{"formula": "ZrTi2NiIr2Al3", "sg": "No. 38", "xc": "DFT (r2SCAN)", "colour CIELAB (L*)": 78, "colour CIELAB (a*)": 3, "colour CIELAB (b*)": 1, "colour CIELAB (C*)": 3}
{"formula": "CeVF6", "sg": "C2/m", "xc": "r2SCAN+U", "volume [Å³ per atom]": 18}
{"formula": "BaMgAu2Zn2", "sg": "No. 164", "xc": "DFT (r2SCAN)", "nearest neighbours (Au–Zn) [Å]": 2.62, "nearest neighbours (Mg–Zn) [Å]": 2.94, "nearest neighbours (Ba–Au) [Å]": 3.56}
{"formula": "HfRhIr", "sg": "No. 194", "xc": "DFT (r2SCAN)", "mean Bader charge (Hf) [e]": 1.81, "mean Bader charge (Rh) [e]": -0.85, "mean Bader charge (Ir) [e]": -0.96}
{"formula": "Li3Y3USe8", "sg": "No. 166", "xc": "hybrid DFT (HSE06)", "calculated band gap [eV]": 2.3}
{"formula": "FeRh5Pt4", "sg": "No. 123", "xc": "DFT (r2SCAN)", "volume [Å³ per atom]": 14}
{"formula": "Tl2SrNb2O7", "sg": "No. 12", "xc": "r2SCAN+rVV10", "distance to the next valence band [eV]": 0.16}
{"formula": "Sr2Pt4Zn3Ge", "sg": "No. 115", "xc": "DFT (r2SCAN)", "bulk modulus [GPa]": 103}